First-principles data

[RPBE//r2SCAN+rVV10] bare amorphous InGaZnO4, reaction Hf(NMe2)3* → Hf(NMe2)2* + NMe2* (further dissociation; following Hf(NMe2)4 → Hf(NMe2)3* + NMe2*; the grafted Hf is bonded to two O of the surface), 1.16 nm² cell (remark: not checked against measurements; one patch of a glass that a learned potential made; other bonds change too): activation barrier relative to an intermediate = 1.08 eV, ΔE‡_rev (referenced to an intermediate) = 1.00 eV